Computed values

Task: estimate the DFT (r2SCAN) result for an In atom (bonded to 4 O and 1 H; to 5 O without the defect; 2.16 Å from the defect) at an O vacancy holding one H (charge +1; as H on metal; the missing O was bonded to 2 In and 1 Ga; nearest metals Ga at 1.8 Å, In at 2.2 Å, In at 2.4 Å, Ga at 3.4 Å and Zn at 3.5 Å) in In-Ga-Zn oxide (amorphous, 3:1:2 metal atomic ratio) (remark: not checked against measurements; a learned potential made the glass; without the cell's charged background, about 0.2 eV higher per unit of positive charge; with the core hole its sign may differ).
Answer: initial-state chemical shift of the In 1s binding energy from its mean in the defect-free film 0.97 eV and initial-state In 1s core-level binding energy shift relative to the same atom in the defect-free structure 0.60 eV

Task: estimate the DFT (r2SCAN) result for an In atom (bonded to 5 O; 3.77 Å from the defect) at an O vacancy (charge 0; the missing O was bonded to 1 In, 1 Ga and 1 Zn; nearest metals Ga at 1.8 Å, In at 2.1 Å, Zn at 2.4 Å, Ga at 2.8 Å and Ga at 3.2 Å) in amorphous InGaZnO4 (a-InGaZnO4) (remark: not checked against measurements; a learned potential made the glass; it may ionize in a larger cell; with the core hole its sign may differ).
Answer: initial-state chemical shift of the In 1s binding energy from its mean in the defect-free film 0.07 eV and initial-state In 1s core-level binding energy shift relative to the same atom in the defect-free structure -0.04 eV

Q: What does DFT (r2SCAN) give for an In atom (bonded to 6 O; 3.09 Å from the defect) at interstitial H (charge -1; as a hydroxyl; nearest metals Zn at 2.6 Å, In at 2.8 Å, In at 2.9 Å, In at 3.1 Å and In at 3.1 Å) in In-Ga-Zn oxide (amorphous, 5:1:3 metal atomic ratio) (remark: not checked against measurements; a learned potential made the glass; metals trap two of the electrons, and in HSE06 such forms are almost never as stable as charge +1; includes a lasting rearrangement of the glass; without the cell's charged background, about 0.2 eV higher per unit of positive charge; with the core hole its sign may differ)?
A: The initial-state chemical shift of the In 1s binding energy from its mean in the defect-free film is -0.32 eV and the initial-state In 1s core-level binding energy shift relative to the same atom in the defect-free structure is -0.09 eV.

Task: estimate the DFT (r2SCAN) result for an In atom (neighbours O at 2.07, 2.12, 2.23 and 2.31 Å; H at 1.83 Å; nearest metal Zn at 3.17 Å; 1.83 Å from the defect) at an O vacancy holding one H (charge +1; as H on metal; the missing O was bonded to 3 In; nearest metals In at 2.1 Å, In at 2.1 Å, In at 2.6 Å, In at 3.3 Å and Zn at 3.5 Å) in In-Ga-Zn oxide (amorphous, 2:1:2 metal atomic ratio) (remark: not checked against measurements; a learned potential made the glass; without the cell's charged background, about 0.2 eV higher per unit of positive charge; with the core hole its sign may differ).
Answer: initial-state chemical shift of the In 1s binding energy from its mean in the defect-free film 0.41 eV and initial-state In 1s core-level binding energy shift relative to the same atom in the defect-free structure 0.34 eV

Task: estimate the DFT (r2SCAN) result for an In atom (bonded to 5 O; 3.44 Å from the defect) at an O vacancy holding one H (charge +1; as H on metal; the missing O was bonded to 3 In; nearest metals In at 2.0 Å, In at 2.2 Å, In at 2.5 Å, Ga at 3.4 Å and In at 3.4 Å) in In-Ga-O in the amorphous phase (In:Ga at. ratio 1:1) (remark: not checked against measurements; a learned potential made the glass; without the cell's charged background, about 0.2 eV higher per unit of positive charge; with the core hole its sign may differ).
Answer: initial-state chemical shift of the In 1s binding energy from its mean in the defect-free film 0.34 eV and initial-state In 1s core-level binding energy shift relative to the same atom in the defect-free structure 0.27 eV

Q: What does DFT (r2SCAN) give for an In atom (bonded to 5 O; 3.96 Å from the defect) at an O vacancy holding one H (charge +1; as H on metal; the missing O was bonded to 3 In; nearest metals In at 2.0 Å, In at 2.3 Å, In at 2.4 Å, In at 3.1 Å and In at 3.6 Å) in In-Ga-Zn oxide (amorphous, 10:1:1 metal atomic ratio) (remark: not checked against measurements; a learned potential made the glass; without the cell's charged background, about 0.2 eV higher per unit of positive charge; with the core hole its sign may differ)?
A: The initial-state chemical shift of the In 1s binding energy from its mean in the defect-free film is 0.17 eV and the initial-state In 1s core-level binding energy shift relative to the same atom in the defect-free structure is 0.02 eV.

Task: estimate the DFT (r2SCAN) result for an In atom (bonded to 5 O; 3.60 Å from the defect) at interstitial H (charge +1; as a hydroxyl; nearest metals Zn at 2.4 Å, Zn at 2.5 Å, Zn at 2.6 Å, In at 2.8 Å and In at 3.6 Å) in In-Ga-Zn oxide (amorphous, 4:2:3 metal atomic ratio) (remark: not checked against measurements; a learned potential made the glass; includes a lasting rearrangement of the glass; without the cell's charged background, about 0.2 eV higher per unit of positive charge; with the core hole its sign may differ).
Answer: initial-state chemical shift of the In 1s binding energy from its mean in the defect-free film -0.31 eV and initial-state In 1s core-level binding energy shift relative to the same atom in the defect-free structure 0.15 eV

Task: estimate the DFT (r2SCAN) result for an In atom (bonded to 6 O; 2.61 Å from the defect) at interstitial H (charge +1; as a hydroxyl; nearest metals Zn at 2.5 Å, In at 2.6 Å, In at 2.6 Å, Zn at 2.6 Å and Zn at 2.9 Å) in In-Zn-O in the amorphous phase (In:Zn at. ratio 1:1) (remark: not checked against measurements; a learned potential made the glass; includes a lasting rearrangement of the glass; without the cell's charged background, about 0.2 eV higher per unit of positive charge; with the core hole its sign may differ).
Answer: initial-state chemical shift of the In 1s binding energy from its mean in the defect-free film 0.23 eV and initial-state In 1s core-level binding energy shift relative to the same atom in the defect-free structure 0.10 eV

Task: estimate the DFT (r2SCAN) result for an In atom (bonded to 6 O; 3.57 Å from the defect) at interstitial H (charge -1; as H on metal; nearest metals Zn at 1.7 Å, Zn at 1.7 Å, In at 2.5 Å, Ga at 3.0 Å and Zn at 3.2 Å) in In-Ga-Zn oxide (amorphous, 2:1:1 metal atomic ratio) (remark: not checked against measurements; a learned potential made the glass; usually not the lowest form at this charge; without the cell's charged background, about 0.2 eV higher per unit of positive charge; with the core hole its sign may differ).
Answer: initial-state chemical shift of the In 1s binding energy from its mean in the defect-free film -0.20 eV and initial-state In 1s core-level binding energy shift relative to the same atom in the defect-free structure -0.03 eV

Q: What does DFT (r2SCAN) give for an In atom (with a share of the trapped electrons; neighbours O at 2.08, 2.15 and 2.16 Å; nearest metal Zn at 2.74 Å; 1.78 Å from the defect) at an O vacancy holding one H (charge -1; as H on metal; the missing O was bonded to 1 In and 2 Ga; nearest metals Zn at 1.7 Å, In at 1.8 Å, In at 2.3 Å, In at 2.4 Å and Ga at 3.5 Å) in amorphous In-Ga-Zn oxide (In:Ga:Zn = 4:1:1) (remark: not checked against measurements; a learned potential made the glass; metals trap two of the electrons, and in HSE06 such forms are almost never as stable as charge +1; without the cell's charged background, about 0.2 eV higher per unit of positive charge; with the core hole its sign may differ)?
A: The initial-state chemical shift of the In 1s binding energy from its mean in the defect-free film is 0.66 eV and the initial-state In 1s core-level binding energy shift relative to the same atom in the defect-free structure is 0.27 eV.

Q: What does DFT (r2SCAN) give for an In atom (bonded to 6 O; 3.11 Å from the defect) at interstitial H (charge -1; as H on metal; nearest metals In at 1.9 Å, In at 2.0 Å, In at 2.8 Å, In at 2.8 Å and In at 3.1 Å) in amorphous In2O3 (a-In2O3) (remark: not checked against measurements; a learned potential made the glass; usually not the lowest form at this charge; includes a lasting rearrangement of the glass; without the cell's charged background, about 0.2 eV higher per unit of positive charge; with the core hole its sign may differ)?
A: The initial-state chemical shift of the In 1s binding energy from its mean in the defect-free film is 0.04 eV and the initial-state In 1s core-level binding energy shift relative to the same atom in the defect-free structure is 0.20 eV.

Task: estimate the DFT (r2SCAN) result for an In atom (bonded to 5 O; to 6 O without the defect; 2.97 Å from the defect) at an O vacancy holding two H (charge +2; as one H on metal and a hydroxyl; the missing O was bonded to 3 In; nearest metals In at 1.8 Å, In at 2.2 Å, In at 2.3 Å, In at 3.7 Å and In at 3.7 Å) in In-Ga-O in the amorphous phase (In:Ga at. ratio 3:1) (remark: not checked against measurements; a learned potential made the glass; without the cell's charged background, about 0.2 eV higher per unit of positive charge; with the core hole its sign may differ).
Answer: initial-state chemical shift of the In 1s binding energy from its mean in the defect-free film 0.18 eV and initial-state In 1s core-level binding energy shift relative to the same atom in the defect-free structure 0.07 eV